- Al(iPr-amd)(CH3)2 adsorbed on Al-terminated NiAl(100), iPr-amd: N,N'-diisopropylacetamidinate: rev-vdW-DF2 (remark: some starts fell apart, so it may be short-lived) r(Al–N) within the adsorbate 2.04 Å